DFT results

## ZnCo₃Te₄O₁₂ (#2)
PBEsol results
remark: not the ground state
magnetic moment per atom: 0.45 Bohr magnetons per atom

## V₄Pd₅, (001) thin film, thickness of about 7 Å, with substitution of the outermost Pd by Pt
r2SCAN results
remark: doubtful: the cell isn't fully relaxed
magnetic moment per atom: 0.64 Bohr magnetons per atom

## ErGa (#63)
PBEsol results
magnetic moment per atom: 1.33 Bohr magnetons per atom

## Cr₄AlGeC₂ (11-20) (#187), 7.1 Å slab
PBEsol results
magnetic moment per atom: 0.46 Bohr magnetons per atom

## U₂Ni₂In (#127)
PBEsol results
magnetic moment per atom: 0.45 Bohr magnetons per atom

## MnPtCuAl (F-43m), (110) surface, 10.6 Å film
vdW-DF-cx results
magnetic moment per atom: 0.96 Bohr magnetons per atom

## YNiF₅ (110) (#15), 10.1 Å slab
r2SCAN results
remark: not the ground state
magnetic moment per atom: 0.29 Bohr magnetons per atom

## MgTiCuIn, (110) thin film, thickness of about 11 Å, with substitution of the outermost In by Ga
HSE06 results
magnetic moment per atom: 0.30 Bohr magnetons per atom